DFT results

formula & system & method & remark & result \\
\hline
O dangling bond (backed by one Si) with added H near the interface of SiO2 on Si(001) (model 4) & z = 3.1 Å into amorphous SiO2, with z = 0 at interface 2 & r2SCAN & one site in one model; a lower structure may be missing; the same calculation in HSE06 missed its lab check & passivation reaction energy (negative if exothermic) exchanging atoms with H2 molecules (Fermi level at mid-gap of Si) -1.59 eV \\
amorphous In-Ga-Zn oxide (In:Ga:Zn = 3:1:2) & O atom (bonded to 2 In and 2 Zn; 3.85 Å from the defect) at interstitial H (charge -1; as H on metal; nearest metals In at 1.8 Å, In at 2.0 Å, In at 2.8 Å, In at 3.0 Å and In at 3.4 Å) & LAK on r2SCAN geometries & such values missed their lab check; a learned potential made the glass; usually not the lowest form at this charge; includes a lasting rearrangement of the glass & quadrupole coupling C_Q of ¹⁷O -2.05 MHz \\
Ti-doped m-Hf0.5Zr0.5O2 (P21/c), 3.12 cat% Ti & stress-free, Zr16Hf15TiO64 SQS supercell, one configuration & r2SCAN & - & mean static permittivity (at fixed strain) 19.5; lowest principal static permittivity (at fixed strain) 15.9; middle principal static permittivity (at fixed strain) 20.3; highest principal static permittivity (at fixed strain) 22.3 \\
bare TiN(100) & reaction [C4H9S]* + W(CO)6 → [C4H9S]W(CO)5* + CO at a full inhibitor layer of butanethiol (bound by BuSH → C4H9S* + ½ H2; 5.6 per nm²), less one molecule per cell,, 1.78 nm² cell & r2SCAN+rVV10 & an unconfirmed saddle; the reference layer relaxed to a lower form & reacting W-S distance at the transition state 3.10 Å; reacting W-C distance at the transition state 2.64 Å \\
adsorbed Ni(CO)4 on Al/Ni-terminated NiAl(110) & - & rev-vdW-DF2 & this method missed its lab check & adsorption energy (negative if bound) -0.55 eV; formation energy (against Ni(s), CH4(g), H2O(g) and H2(g)) 7.61 eV \\
gaseous Mo(NH2)3 & name: triamidomolybdenum & CCSD(T)//ωB97X-D3(BJ) & not checked against measurements & vertical ionization energy 8.17 eV; adiabatic ionization energy 6.73 eV; vertical electron affinity 0.31 eV \\
a-InGaZnO (In:Ga:Zn = 1:1:2) & Zn atom (bonded to 4 O at 1.92 to 2.02 Å), sample 4, generated by quenching, no defect introduced & LAK on r2SCAN geometries & such values missed their lab check; a learned potential made the glass & quadrupole coupling C_Q of ⁶⁷Zn 22.9 MHz \\
clean Cu(100) surface & tetrakis(ethylmethylamido)hafnium adsorbed, 1.01 nm² surface unit cell & r2SCAN+rVV10 & crowded by its periodic images & molecular adsorption energy (negative if bound) -2.22 eV \\